DFT results

| Compound | Symmetry | System | Functional | Remark | Result |
|---|---|---|---|---|---|
| BaCrS3 | P63/mmc, No. 194 | (10-10) surface, slab thickness = 5.7 Å | HSE06 | doubtful: it includes the strain energy of another functional's geometry | surface energy per unit area 0.22 J/m² |
| MgZrN2 | I41/amd, No. 141 | (110) surface, slab thickness = 11.0 Å | HISS | - | calculated electronic band gap 2.43 eV |
| U2RhC2 | I4/mmm | Si substituting for C, 1 in 10 | BEEF-vdW | doubtful: it includes the strain energy of another functional's geometry | substitution energy E_sub 1.99 eV |
| strontium orthogermanate (Sr2GeO4) | Fddd, No. 70 | (010) surface, slab thickness = 7.8 Å | PBEsol | - | valence band maximum below the vacuum level 5.42 eV |